Simulation summary

GaGeTe on PtSeTe by HSE06 with r2SCAN's spin-orbit shift => calculated band gap of PtSeTe 1.131 eV, calculated band gap of GaGeTe 1.585 eV
monoclinic hafnium oxide (10-1) with an orthorhombic zinc germanium nitride (100) overlayer by r2SCAN+rVV10 => work of separation W_sep 2.16 J m⁻², shortest interfacial contact distance 1.77 Å, interface dipole Δ -0.07 eV
In0.9375Al0.0625As0.5P0.5/In0.8125Al0.1875As0.75P0.25 on In0.5625Al0.4375As(001) by HSE06 with spin–orbit coupling => conduction band offset (In0.8125Al0.1875As0.75P0.25 relative to In0.9375Al0.0625As0.5P0.5) 0.052 eV, valence band offset (In0.9375Al0.0625As0.5P0.5 relative to In0.8125Al0.1875As0.75P0.25) -0.037 eV, calculated band gap of In0.9375Al0.0625As0.5P0.5 0.967 eV, calculated band gap of In0.8125Al0.1875As0.75P0.25 0.982 eV
P6/mmm NbB2(10-11) on P4/nmm LaOCl(001) by r2SCAN+rVV10 with HSE06 band edges (remark: this method failed a lab check: a barrier's change between two metals on one substrate) => n-type Schottky barrier height 1.43 eV, p-type Schottky barrier height 4.18 eV